GdNiO3 (space group Pnma), (121) surface
functional: PET-MAD
non-dissociative H$_{2}$O adsorption energy for structures optimised and evaluated with a machine-learning interatomic potential: -1.10 eV

θ-copper dialuminide (space group I4/mcm), P interstitial
functional: DFT (r2SCAN)
binding energy of a single interstitial P atom: -0.86 eV
partial atomic volume of a single added P atom: 23.7 Å3
change in the cell's net magnetic moment due to a single phosphorus interstitial: 0.00 μ_B

BiScTe$_{3}$ (space group R3m)
functional: r2SCAN+D4
E$_{form}$: -0.83 eV/atom

Mg4Pt2AlSi (space group P-6m2)
functional: r2SCAN+rVV10
shear modulus: 68 GPa
Young modulus: 169 GPa

Y$_{3}$ZnC$_{3}$ (space group P4/mmm)
functional: r2SCAN+D4
density ρ: 5.26 g/cm^3
formation energy with respect to competing phases: 186 meV/atom
DOS at E$_{F}$: 0.36 per eV per atom

Ba$_{7}$Cu$_{24}$SnO$_{32}$ (space group Fmm2)
functional: r2SCAN+U
E$_{form}$: -1.28 eV/atom

Ni2MnGa (space group I4/mmm), (112) surface
functional: DFT (r2SCAN)
work function: 4.69 eV

Zr$_{4}$InN$_{2}$ (space group Cmcm), native N interstitial
functional: DFT (r2SCAN)
binding energy of a single interstitial N atom: 1.42 eV
partial atomic volume of a single added N atom: 9.1 Å3
change in the cell's net magnetic moment due to a single nitrogen interstitial: 0.00 μ_B

TiMnIr$_{2}$ (space group P4/mmm)
functional: r2SCAN, from the Fermi surface
mean free-carrier plasma frequency ω$_{pl}$: 4.01 eV

Zr2Co2Zn (space group P4/mbm)
functional: DFT (r2SCAN)
shear modulus: 54 GPa
Young modulus: 141 GPa

(211)-oriented Ba$_{3}$Rh$_{4}$Zn$_{4}$ surface (space group I$\bar{4}$3m)
functional: DFT (r2SCAN)
surface energy σ: 0.99 J/m²

Al$_{6}$C$_{3}$N$_{2}$ (space group R$\bar{3}$m)
functional: hybrid DFT (HSE06)
net magnetic moment μ: 0.00 μB/atom

RbAgHfTe3 (space group P21/m), (10-1) surface
functional: r2SCAN+rVV10
surface energy σ: 0.34 J/m²

(20$\bar{1}$)-oriented TiTa$_{5}$C$_{3}$ surface (space group C2/m)
functional: DFT (r2SCAN)
surface energy σ: 3.04 J/m²

BaMg6Si2 (space group C2/m)
functional: DFT (r2SCAN)
net magnetic moment μ: 0.00 μB/atom

Sc$_{2}$TeSe$_{2}$ (space group Immm)
functional: HSE06+D3
E$_{form}$: -1.76 eV/atom

La$_{18}$Ni$_{12}$O$_{41}$ (space group Cm)
functional: r2SCAN+U
cell volume per atom: 12.9 Å^3/atom

Cu$_{2}$ZrIn (space group Fm$\bar{3}$m)
functional: DFT (r2SCAN)
Wulff shape elongation: 1
flatness of the Wulff construction: 1
average surface energy of the equilibrium crystal shape: 1.63 J/m²
E$_{f}$ of a 5 nm nanoparticle: -0.077 eV/atom
degree of sphericity of the equilibrium crystal habit: 0.98

CaLaGa$_{3}$O$_{7}$ (space group Cmm2)
functional: r2SCAN+U ΔSCF, scaled to measurement
estimated E$_{abs}$ (Ce³⁺, lowest 4f→5d): 3.47 eV

Ag$_{16}$GaAl$_{15}$Se$_{8}$S$_{24}$ (space group P1)
functional: r2SCANh
calculated band gap E$_{g}$: 2.91 eV

LiSbTeO6 (space group P-31c)
functional: DFT (r2SCAN)
depth of the electron polaron state below the conduction band minimum: 1.66 eV
self-trapping energy E$_{ST}$ for electrons: 0.14 eV

SiTe (space group Cmc21)
functional: HSE06 with spin-orbit coupling where it matters, averaged at 300 K, over all directions
HSE06 mean hole effective mass m$_{h}$*: 0.61 m0

K2BaTa2O7 (space group I4/mmm)
functional: DFT (r2SCAN)
density ρ: 6.48 g/cm^3
formation energy with respect to competing phases: -33 meV/atom
cohesive energy per atom: 6.29 eV/atom

Mg$_{2}$Ti$_{5}$C$_{3}$ (space group R$\bar{3}$m)
functional: DFT (r2SCAN)
shear modulus: 60 GPa
Young modulus: 153 GPa